DFT results

DFT-r2SCAN run on monoclinic Cd4Hg2Se4TeS (space group Cm, monoclinic) finished: lowest ω_opt(Γ) (< 0 if imaginary) = 19.01 cm⁻¹
PET-OMAD-S (machine-learned potential) run on rhombohedral AgInTe2 (silver indium ditelluride) (space group R3m, rhombohedral) finished: lowest ω_opt(Γ) (< 0 if imaginary) = 23.20 cm⁻¹
SevenNet-l3i5 (machine-learned potential) run on L12 TiAl3 (space group Pm-3m) finished: lowest ω_opt(Γ) (< 0 if imaginary) = 219.2 cm⁻¹
rev-vdW-DF2 run on trigonal Tl2O (dithallium oxide) (space group P-3m1, trigonal) finished: lowest ω_opt(Γ) (< 0 if imaginary) = 44.05 cm⁻¹
r2SCAN+D4 run on monoclinic Ba2CaO3 (space group C2/c, monoclinic), shear strain of +3.6% between the [001] and [010] directions finished: lowest ω_opt(Γ) (< 0 if imaginary) = 45.24 cm⁻¹, average high-frequency dielectric constant = 3.725, long-wavelength index of refraction (isotropic average) = 1.930
DFT-PBEsol run on TaPd2 (space group Immm), -2.25% uniaxial strain along [001] finished: lowest ω_opt(Γ) (< 0 if imaginary) = 118.1 cm⁻¹
DFT-r2SCAN run on orthorhombic BaSr5Si2O10 (space group Fmm2, orthorhombic), under biaxial strain of -3.6% in the (001) plane finished: lowest ω_opt(Γ) (< 0 if imaginary) = 50.52 cm⁻¹, average high-frequency dielectric constant = 3.331, long-wavelength index of refraction (isotropic average) = 1.825
DFT-r2SCAN run on orthorhombic Sn2Ge4SiC (space group Fmm2, orthorhombic) finished: lowest ω_opt(Γ) (< 0 if imaginary) = 82.96 cm⁻¹